Computed values

According to r2SCAN, barium silver germanide (Ba$_2$AgGe$_3$) in Fmmm has a n(Ba 5p) per atom summed over filled states of 6.0, an E$_F$-referenced center of mass of the occupied Ba 5p partial DOS of -13.94 eV, a n(Ag 4d) per atom summed over filled states of 9.8, an E$_F$-referenced center of mass of the occupied Ag 4d partial DOS of -5.34 eV, a n(Ge 4s) per atom summed over filled states of 1.5 and an E$_F$-referenced center of mass of the occupied Ge 4s partial DOS of -8.63 eV.
According to r²SCAN+rVV10, CsRbTlBr3 in P21/m has a n(Cs 5p) per atom summed over filled states of 6.0, a Cs 5p-band center vs. VBM (occupied states) of -6.93 eV, a n(Rb 4p) per atom summed over filled states of 6.0, a Rb 4p-band center vs. VBM (occupied states) of -9.49 eV, a n(Tl 6s) per atom summed over filled states of 1.9 and a Tl 6s-band center vs. VBM (occupied states) of -3.52 eV.
According to r²SCAN+U, scandium vanadium oxide (ScV$_2$O$_6$) in Cm has a n(Sc 3d) per atom summed over filled states of 1.1, a Sc 3d-band center vs. VBM (occupied states) of -4.19 eV, a n(V 3d) per atom summed over filled states of 2.9, a V 3d-band center vs. VBM (occupied states) of -4.53 eV, a n(O 2p) per atom summed over filled states of 4.8 and an O 2p-band center vs. VBM (occupied states) of -3.99 eV.
According to r²SCAN+rVV10, BiIn3S4 in Cc has a n(In 5p) per atom summed over filled states of 1.5, a n(S 3p) per atom summed over filled states of 4.6 and a S 3p-band center vs. VBM (occupied states) of -2.71 eV.
According to r²SCAN+rVV10, lanthanum scandium zirconium antimonide (La$_2$ScZrSb$_4$) in P2/m has a n(La 5d) per atom summed over filled states of 2.1, a n(La 4f) per atom summed over filled states of 0.2, an E$_F$-referenced center of mass of the occupied La 4f partial DOS of -1.74 eV, a n(Sc 3d) per atom summed over filled states of 1.8, an E$_F$-referenced center of mass of the occupied Sc 3d partial DOS of -2.24 eV and a n(Zr 4d) per atom summed over filled states of 2.9.
According to r²SCAN+rVV10, Ca$_5$GeSe$_6$ in C2/m has a n(Ge 4s) per atom summed over filled states of 1.9, a Ge 4s-band center vs. VBM (occupied states) of -6.08 eV, a n(Ge 4p) per atom summed over filled states of 1.8, a n(Se 4p) per atom summed over filled states of 5.3 and a Se 4p-band center vs. VBM (occupied states) of -1.73 eV.
According to r2SCAN, yttrium cobalt indium carbide (Y$_2$Co$_2$In$_2$C) in C2/m has a n(In 5p) per atom summed over filled states of 2.4, an E$_F$-referenced center of mass of the occupied In 5p partial DOS of -2.36 eV, a n(C 2p) per atom summed over filled states of 3.3 and an E$_F$-referenced center of mass of the occupied C 2p partial DOS of -3.98 eV.
According to r2SCAN, V12CrGa3 in Pmmm has a n(V 3d) per atom summed over filled states of 4.0, an E$_F$-referenced center of mass of the occupied V 3d partial DOS of -1.51 eV, a n(Cr 3d) per atom summed over filled states of 5.1, an E$_F$-referenced center of mass of the occupied Cr 3d partial DOS of -1.86 eV, a n(Ga 4s) per atom summed over filled states of 1.2 and an E$_F$-referenced center of mass of the occupied Ga 4s partial DOS of -7.31 eV.